According to PBEsol, CSb2Sc4 (I4/mmm, No. 139) has a frequency of the lowest Γ-point optical mode (negative values denote imaginary frequencies) of 90.12 1/cm.
At the LDA level, C8H9N3O2Se2 (P-1) shows a frequency of the lowest Γ-point optical mode (negative values denote imaginary frequencies) of 33.40 1/cm.